formula	symmetry	system	functional	carbon-13 contact hyperfine coupling [MHz]	b(¹³C) (where A∥ = a + 2b) [MHz]	site spin magnetisation (Voronoi-cell integration) [electrons]
4H-SiC	P63mc	Cl on C's site next to P on Si's site, 4H polytype, charge +1, spin 1/2, on the hexagonal site of C and the hexagonal site of Si, about Cs symmetry, nucleus: C with 4 Si at 1.83 to 1.90 Å, 1.83 Å from the atom with the most spin	PBEsol on HSE06 geometries	24.5	1.26	0.027